[DFT (r2SCAN)] Li2InGaS4 (I-4), Ge dopant on a Ga site (Ge_Ga), substitution level 1/4: length of lattice vector a = 5.643 Å, unit cell dimension c = 10.85 Å, average of the 4 shortest interatomic distances from the doping site = 2.394 Å, ΔV/V (per-atom volumes) = 0.991 %
[DFT-PBEsol] BaPdGe (P213): density of electronic states g(E) within roughly 0.4 eV on either side of the Fermi level = 0.335 states/eV per atom, Hill shear modulus = 20.59 GPa, E_VRH = 55.77 GPa, elastic stiffness coefficient c11 = 85.11 GPa, elastic stiffness coefficient c12 = 53.26 GPa, elastic stiffness coefficient c44 = 24.45 GPa
[DFT (r2SCAN)] YB2C2(101) (I4/mcm), film thickness 10.6 Å: surface energy = 1.76 J m-2
[r²SCAN+rVV10] Cd3O2S(010) (Cc), film thickness 5.7 Å: ionisation energy = 6.16 eV
[DFT-PBEsol] Sr3Au2In7 (C2/m), Sn substituting for In (7-fold site), 1 in 21: energy of substitution = -0.09 eV
[DFT (r2SCAN)] Co3Ga2(110) (P4/mmm), film thickness 7.9 Å: net magnetization = 0.72 μB/atom
[hybrid DFT (HSE06)] hexagonal triuranium octoxide(10-10), film thickness 11.7 Å: largest on-site spin moment = 0.850 μB
[PET-MAD-S 1.6 (machine-learned potential)] TaTi3Nb10Pd2 (Pmmm): shear sound speed (polycrystalline) = 1.990 km s⁻¹, θD^el = 258.6 K
[BEEF-vdW] Mg2Rh5AlB2 (P4/mbm): density of electronic states g(E) within roughly 0.4 eV on either side of the Fermi level = 0.279 states/eV per atom
[DFT-PBEsol] Ir2Co3 (I4/mmm), Ni substituting for Ir, 1 in 10: energy of substitution = -0.10 eV
[HISS] Ca2Ni(001) (Cmcm), film thickness 4.0 Å: density of electronic states g(E) within roughly 0.2 eV on either side of the Fermi level = 0.593 states/eV per atom
[r²SCAN+rVV10] TaNbNi2Al4 (Cm), (010) surface, 3.8 Å film: surface energy = 1.86 J m-2